Calculated properties

Within MACE-MPA-0 (machine-learned potential), TiZn2Si [P4/mmm] (+1% equibiaxial strain in (001)) is found to have a lowest optical phonon frequency at Γ (imaginary shown as negative) of 134.7 cm-1.
Within HSE06, Cs2CdCl2Br2 [I4/mmm] is found to have a lowest optical phonon frequency at Γ (imaginary shown as negative) of 37.76 cm-1.
Ga4Bi3Sb [P-43m] was studied in PBEsol, where its DOS near E_F (about ±0.4 eV) equals 0.097 states/eV per atom, its maximum phonon frequency at Γ (simulation cell) equals 193.9 cm-1 and its ΔE_mix vs. F-43m GaSb and F-43m GaBi equals 5.343 meV atom⁻¹.
Within HISS, MoO3 [Cc] is found to have a calculated E_gap of 4.27 eV. When MoO3 (α, Pnma) is measured, the band gap is 3.1 eV.
Within WC, Rb3RhH6 [Fm-3m] is found to have an E_f of -0.34 eV atom⁻¹.
Within r2SCAN, CaPd3B [P4mm] is found to have a cell length a of 4.027 Å, a cell parameter along the c axis of 4.800 Å, a crystal density of 7.897 g/cc, an average nearest-neighbour interatomic distance of 2.267 Å, a shortest Ca–neighbor distance in the first coordination shell of 2.892 Å and a maximum distance from Ca to its first-shell neighbors of 3.244 Å.
Within r2SCAN, Sr3ZnIn2 [P4/mmm] is found to have a DOS near E_F (about ±0.2 eV) of 0.589 states/eV per atom, an unscreened plasma energy averaged over polarisation directions of 5.015 eV, an ω_p (basal plane) of 5.048 eV, an intraband plasma energy for polarisation parallel to the c axis of 4.948 eV, a ⟨ρλ⟩ (orientational average) of 14.46 10⁻¹⁶ Ω m² and a ρλ perpendicular to the c-axis of 15.11 10⁻¹⁶ Ω m².
Li2HfCl6 [R-3] was studied in rVV10, where its elastic constant C13 equals 7.21 GPa, its elastic constant C33 equals 28.37 GPa, its elastic constant C44 equals 5.99 GPa and its Poisson's ratio (Hill) equals 0.269.